Within r2SCAN+rVV10, the etch step *WOF + *F → WOF2(g) (the W is an adatom, and takes F from the terrace) on W(110) with 3.5 F per nm² on its terrace (1.13 nm² cell) is found to have a zero-point-energy contribution to the activation barrier of -0.01 eV.